The etch reaction LaCl3(s) + 2 CO(g) → LaCl3(CO)2(g) of periodic bulk crystal of LaCl3 (P63/m) was studied in RPBE//r²SCAN+rVV10 (remark: only r2SCAN+rVV10 has a lab check's verdict), where its overall energy of reaction per atom etched equals 0.92 eV. Within hybrid DFT (HSE06), Ta in an interstitial position (Ta_i) in cubic BAs (remark: a lower state may be missing; this method missed its lab check on levels) is found to have a ZPL (h⁺ capture at q = 0) of 1.00 eV, a Franck–Condon relaxation energy on hole trapping by the 0 charge state of 0.09 eV, a luminescence band maximum for radiative capture of a hole by the defect with charge 0 of 0.91 eV and a spectral width of the emission at T = 300 K (h⁺ capture, initial q = 0) of 0.16 eV. In the lab, CdS (P63mc) shows a defect level above the valence band of 169 meV (for Na, acceptor, cation site) and a defect level above the valence band of 169 meV (for Na, acceptor, Cd site). A substitutional Na impurity at the Cd site (Na_Cd) in wurtzite CdS was studied in r²SCAN+rVV10 with HSE06 band edges + a polaron self-interaction correction (remark: may be too deep; a charge may not be stable; this method missed its lab check), where its (0/−) charge transition level above the VBM equals 0.32 eV and its (0/−) charge transition level below the CBM equals 1.91 eV. tetragonal (P42/nmc) Hf0.5Zr0.5O2 with Al on 6.25% of the cation sites and compensating vacancies on 1.56% of the O sites (clamped to the polar phase's (111) plane at +3% biaxial strain, in its own lowest orientation, one quasi-random Hf15Zr15Al2O63 cell) was studied in DFT (PBEsol) (remark: not checked against measurements; the tetragonal cell is distorted, and is tetragonal only on average), where its calculated energy band gap (counting any defect levels) equals 4.1 eV. Within rev-vdW-DF2, Sc7Cl10 (#12) (remark: not checked against measurements; has imaginary modes; open d shells are described poorly without a U) is found to have a Gibbs formation energy at 200 °C under 1 bar Cl2, from solid Sc, harmonic phonons of -1.635 eV/atom, a Gibbs formation energy at 300 °C under 1 bar Cl2, from solid Sc, harmonic phonons of -1.588 eV/atom and a Gibbs formation energy at 400 °C under 1 bar Cl2, from solid Sc, harmonic phonons of -1.542 eV/atom. Within DD-PBE0, O at an interstitial site in amorphous InGaZnO4 formed by cooling at 3 K/ps (site whose relaxed q = 0 state is a peroxy group, bonds in Å: first O to Ga 1.93 and 1.94, second O to In 2.25 and Zn 2.38) (remark: a learned potential made the glass; not checked against measurements, and a related check on crystals missed; one site in one model) is found to have a (0/2−) charge transition level below the CBM of 1.21 eV and a (0/2−) charge transition level above the VBM of 2.29 eV. The reaction O-H* + MoOF4 → O-MoOF3* + HF on a-SiO2 slab with 4.1 surface OH per nm² (lateral cell area: 1.45 nm²) was studied in rev-vdW-DF2//r²SCAN+rVV10 (remark: not checked against measurements; one patch of a glass that a learned potential made; the slab has a lower form), where its ΔE_r for forming the adsorbed products from the non-interacting reactants equals -0.59 eV, its overall energy change of reaction from isolated reactants to isolated products equals -0.34 eV and its product desorption energy equals 0.25 eV. Mo3S3Br (#148) (after r2SCAN structural relaxation) was studied in r²SCAN + spin-orbit coupling, where its average Fermi velocity equals 1.62 ×10⁵ m/s.